Computed values

indium tungsten nitride (InWN3) [P21/m, monoclinic] by DFT (PBEsol) => mean distance between the indium site and the 6 closest atoms 2.412 Å
ordered Sc0.5In0.5N [P2/m, monoclinic] by r2SCAN meta-GGA => mean distance between the indium site and the 6 closest atoms 2.316 Å
ordered In2S0.5Se2.5 [C2/m, monoclinic] by r2SCAN meta-GGA => mean distance between the indium site and the 6 closest atoms 2.757 Å
InSbTe3 [P21/m] by r2SCAN meta-GGA => mean distance between the indium site and the 6 closest atoms 3.084 Å